Computed values

lautite (CuAsS) [Pnma], (001) surface plane, film thickness 8.0 Å
functional: PBE+D4
remark: doubtful: it includes the strain energy of another functional's geometry
surface energy per unit area: 1.25 J m⁻²

Cs₄Au₇Sn₂ [R3̄m], Bi atom occupying a Sn lattice site (Bi_Sn), substitution level 1/4
functional: DFT-r2SCAN
a: 6.951 angstrom
cell parameter along the c axis: 30.08 angstrom
⟨dNN⟩ (dopant site, 4-fold coordination): 2.868 angstrom
lattice volume change on a per-atom basis: 1.922 %

Ge₂SSe, free-standing 2D crystal
functional: DFT-r2SCAN
electron affinity (EA): 3.17 eV

(001) B20 CrSi surface, film thickness 6.8 Å
functional: DFT-PBEsol
remark: doubtful
work function φ: 4.45 eV
expt.: CrSi (P213): work function 3.47 eV (298 K)